{"formula": "InGaZnO4 in a low-density amorphous state at 5.53 g/cm³", "case": "O atom (neighbours Zn at 1.95 Å (which has 4 O), Zn at 1.99 Å (5 O), In at 2.04 Å (5 O); 4.35 Å from the defect) at an O vacancy (charge +1; the missing O was bonded to 3 In and 1 Ga; nearest metals Ga at 2.2 Å, In at 2.3 Å, In at 2.4 Å, In at 2.8 Å and In at 3.0 Å)", "xc": "r2SCAN meta-GGA", "remark": "not checked against measurements; a learned potential made the glass; this form is never the stable one in HSE06", "¹⁷O isotropic hyperfine coupling constant [MHz]": -32.0, "smallest-magnitude principal value of the ¹⁷O hyperfine tensor [MHz]": -14.4, "intermediate-magnitude principal component of the oxygen-17 hyperfine interaction [MHz]": -15.7, "largest-magnitude principal value of the ¹⁷O hyperfine tensor [MHz]": -65.8}